MgVAsO6 (P-31c, no. 163) by DFT-r2SCAN => valence-band hole effective mass within the ab plane 5.3 m_e, m_h* (∥ c) 1.2 m_e
KCaAsO4 (Cmcm) by DFT-r2SCAN => m_h* (∥ c) 2.5 m_e, m_h* (∥ a) 8.4 m_e, hole effective mass along the b axis 44 m_e
Ag3I2Cl (P3m1, no. 156) by r2SCAN+rVV10 => valence-band hole effective mass within the ab plane 0.75 m_e, m_h* (∥ c) 12 m_e
Ba3V(BO3)3 (R-3) by r2SCAN+U => m_h* (∥ c) 24 m_e
Rb2ZrCl4F2 (C2/m, no. 12) by r2SCAN+rVV10 => hole effective mass along the b axis 2.4 m_e, hole effective mass m_h* at 16° from the (100) normal 2.6 m_e, m_h at 16° to [001] 6.2 m_e
LaAcO2Te (I4mm, no. 107) by DFT-r2SCAN => valence-band hole effective mass within the ab plane 0.44 m_e, m_h* (∥ c) 2.6 m_e
Na2Pd(SeO4)2 (P-1, no. 2) by DFT-r2SCAN => hole effective mass at 14° from the a axis 6.8 m_e, effective mass of holes at 20° to the ac-plane normal 24 m_e
Nb2Si2O8(SO4) (Cc, no. 9) by DFT-r2SCAN => m_h* (∥ c) 2.0 m_e, hole effective mass along the b axis 5.2 m_e